Calculated properties

a (010)-oriented Ga₅AlAs₆ surface (Cm, #8) (thickness t = 18.3 Å) was studied in DFT-PBE, where its theoretical energy band gap equals 0.83 eV.